With LDA, we obtain for NaBaScWO6 (F-43m) (remark: doubtful) a hole mass (harmonic mean over directions) of 1.500 m_e.

With r2SCAN, we obtain for Mg2PbGePAs3 (P1) a hole mass (harmonic mean over directions) of 0.236 m_e.

With PBEsol, we obtain for MgGa2Se2STe (P1) (remark: doubtful) a hole mass (harmonic mean over directions) of 0.404 m_e.

Calculations on AgAuN4Te2 (P-1) with rVV10 (remark: doubtful) yield a hole mass (harmonic mean over directions) of 2.170 m_e.

Calculations on Al5NPAs3 (Cm) with PBEsol yield a hole mass (harmonic mean over directions) of 0.422 m_e and a highest zone-centre vibration of the computed cell of 648.1 cm⁻¹.

Calculations on Tl3PS3 (R3m) with r2SCAN yield a hole mass (harmonic mean over directions) of 0.672 m_e.

Calculations on PbSbO2F (P21/m) with MS-PBEl (remark: doubtful) yield a hole mass (harmonic mean over directions) of 1.516 m_e.

With vdW-DF2, we obtain for MgAg2SiS4 (I-42m) a hole mass (harmonic mean over directions) of 1.217 m_e.

Calculations on LiSrSb (P-6m2) with PBEsol+D3(BJ) (remark: doubtful: the gap is so narrow that the bands may be inverted) yield a hole mass (harmonic mean over directions) of 0.395 m_e.

With r2SCAN, we obtain for Mg2Zn4Se4STe (P1) a hole mass (harmonic mean over directions) of 0.379 m_e, a highest zone-centre vibration of the computed cell of 336.5 cm⁻¹ and an energy of mixing from Mg2Zn4S5Te and Mg2Zn4Se5Te in the P3 structure of -1.852 meV/atom.

With vdW-DF, we obtain for Ca4AsPO (I4mm) a hole mass (harmonic mean over directions) of 0.401 m_e.

Calculations on Mg3Pb2HgS6 (P3m1) with vdW-DF yield a hole mass (harmonic mean over directions) of 1.028 m_e.

Calculations on Pb3STeSe (Cmcm) with TASK yield a hole mass (harmonic mean over directions) of 0.176 m_e.

With PBEsol, we obtain for Rb2GeF2Cl4 (I4/mmm) (remark: doubtful) a hole mass (harmonic mean over directions) of 1.352 m_e.

With PBEsol, we obtain for InAl6N7 (R3m) a hole mass (harmonic mean over directions) of 0.743 m_e, a shear modulus (Hill average) of 101.5 GPa, a Young's modulus (Hill average) of 257.9 GPa, an elastic constant C11 of 353.8 GPa and an elastic constant C12 of 113.6 GPa.

With WC, we obtain for Ga3Al3Sb4As2 (P3m1) (remark: doubtful: the gap is so narrow that the bands may be inverted) a hole mass (harmonic mean over directions) of 0.091 m_e.